Simulation summary

tetragonal CdHgTe2 (P-4m2, no. 115) / GGA-PBEsol / highest Γ-point phonon frequency of the simulation cell 147.1 1/cm / ΔH_mix relative to CdTe (F-43m) and HgTe (F-43m) 4.658 meV atom⁻¹